Calculated properties

At the r2SCAN level, SrCa14Mg [P4/mmm] shows a colour CIELAB (L*) of 91, a colour CIELAB (a*) of -2, a colour CIELAB (b*) of 7 and a colour CIELAB (C*) of 8.

According to r2SCAN, Ti2NbN [R-3m] has a colour CIELAB (L*) of 77, a colour CIELAB (a*) of 0.00, a colour CIELAB (b*) of 1 and a colour CIELAB (C*) of 1.

At the r2SCAN level, K2PaWO6 [Fm-3m] shows a colour CIELAB (L*) of 33, a colour CIELAB (a*) of -1, a colour CIELAB (b*) of -8 and a colour CIELAB (C*) of 8.

According to r2SCAN, Hf4CuGe4 [C2/m] has a colour CIELAB (L*) of 75, a colour CIELAB (a*) of -1, a colour CIELAB (b*) of 2 and a colour CIELAB (C*) of 2.

According to r2SCAN, LaInAl [Immm] has a colour CIELAB (L*) of 73, a colour CIELAB (a*) of 2, a colour CIELAB (b*) of -1 and a colour CIELAB (C*) of 2.

At the r2SCAN level, HoPt2In [P63/mmc] shows a colour CIELAB (L*) of 76, a colour CIELAB (a*) of 2, a colour CIELAB (b*) of 5 and a colour CIELAB (C*) of 5.

At the r2SCAN level, LaCuAu3 [Cmcm] shows a colour CIELAB (L*) of 78, a colour CIELAB (a*) of 0.00, a colour CIELAB (b*) of 9 and a colour CIELAB (C*) of 9.

According to r2SCAN, Ca2BiPdO6 [P21/c] has a colour CIELAB (L*) of 58, a colour CIELAB (a*) of -3, a colour CIELAB (b*) of -9 and a colour CIELAB (C*) of 10.

According to r2SCAN, Ni4Al [I4/m] has a colour CIELAB (L*) of 84, a colour CIELAB (a*) of 0.00, a colour CIELAB (b*) of 2 and a colour CIELAB (C*) of 2.

At the r2SCAN level, SmPdAs [P63mc] shows a colour CIELAB (L*) of 77, a colour CIELAB (a*) of -2, a colour CIELAB (b*) of 11 and a colour CIELAB (C*) of 11.

At the r2SCAN level, ErPtGe [Pnma] shows a colour CIELAB (L*) of 72, a colour CIELAB (a*) of -2, a colour CIELAB (b*) of 5 and a colour CIELAB (C*) of 5.

According to r2SCAN+rVV10, Ba4AuGa [P4/mmm] has a colour CIELAB (L*) of 76, a colour CIELAB (a*) of -3, a colour CIELAB (b*) of 9 and a colour CIELAB (C*) of 9.